{"compound": "B2O6PbSi", "space_group": "R-3, no. 148", "method": "PW91", "calculated smallest direct gap [eV]": 4.776}
{"compound": "HfO4Ti", "space_group": "P21/c, no. 14", "system": "+6.75% shear strain between [001] and [010]", "method": "GLLB-SC", "calculated band gap [eV]": 4.19, "experiment": "HfO4Ti (orthorhombic, Pbcn): optical gap = 3.42 eV (film, as deposited, indirect allowed transition, XPS Hf:Ti 0.48:0.52, optical absorption)"}
{"compound": "Mg2NiO5Rh", "space_group": "Cc, no. 9", "method": "PBE+U", "volume [Å³/atom]": 11.1}
{"compound": "AgCoCuTi", "space_group": "P4mm, no. 99", "method": "PET-OMat-S (machine-learned potential)", "lowest optical phonon at the zone centre (negative if imaginary) [cm⁻¹]": 120.8}
{"compound": "AlInN2", "space_group": "P3m1, no. 156", "system": "+1% biaxial strain in the (0001) plane", "method": "GGA-PBEsol", "energy relative to the unstrained cell [meV/atom]": 2.497, "mean in-plane stress, positive in tension [GPa]": 3.074}
{"compound": "AlGaN2", "space_group": "P3m1, no. 156", "system": "+1.5% biaxial strain in the (0001) plane", "method": "PET-MAD-S 1.6 (machine-learned potential)", "volume [Å³/atom]": 11.2}
{"compound": "Al2In3N6Sc", "space_group": "Cm, no. 8", "method": "GGA-PBE", "calculated smallest direct gap [eV]": 1.194}
{"compound": "Cu3Ir", "space_group": "Cmmm, no. 65", "method": "AM05", "calculated band gap [eV]": 0.00}
{"compound": "Mo2NbW", "space_group": "Cmm2, no. 35", "system": "+3% uniaxial strain along [100]", "method": "GGA-PBE", "calculated band gap [eV]": 0.00}
{"compound": "CoNi2RuSi8", "space_group": "Cm, no. 8", "system": "+2% uniaxial strain along [100]", "method": "GGA-PBEsol", "density of states within about 0.4 eV of the Fermi level [states/eV per atom]": 0.276, "energy relative to the unstrained cell [meV/atom]": 3.274, "uniaxial stress, positive in tension [GPa]": 4.050}
{"compound": "GeBi2Se2Te2", "space_group": "R-3m", "method": "WC", "remark": "doubtful: it includes the strain energy of another functional's geometry", "formation energy [eV/atom]": -0.04}
{"compound": "InN4Sc3", "space_group": "P4/mmm, no. 123", "method": "SevenNet-0 (machine-learned potential)", "formation energy [eV/atom]": -1.40}
{"compound": "C5HfSi4", "space_group": "P3m1, no. 156", "method": "GGA-PBEsol", "mean electron effective mass [m_e]": 1.01}
{"compound": "GeIn2O7Si", "space_group": "Cm, no. 8", "system": "-3% biaxial strain in the (001) plane, other dimensions held", "method": "HSE06@PBE", "calculated band gap [eV]": 4.42}
{"compound": "CN2Nb2Ta", "space_group": "P3m1, no. 156", "system": "+1.5% biaxial strain in the (0001) plane", "method": "GGA-PBEsol", "density of states within about 0.2 eV of the Fermi level [states/eV per atom]": 0.411, "energy relative to the unstrained cell [meV/atom]": 10.74, "mean in-plane stress, positive in tension [GPa]": 10.54}
{"compound": "CoMn2NiP2", "space_group": "P21/m, no. 11", "system": "+3% shear strain between [001] and [010]", "method": "GGA-PBEsol", "density of states within about 0.4 eV of the Fermi level [states/eV per atom]": 0.586, "spin polarisation near the Fermi level [%]": -40.20, "largest spin moment on one atom [μB]": 2.363, "energy relative to the unstrained cell [meV/atom]": 3.518, "shear stress [GPa]": 3.447}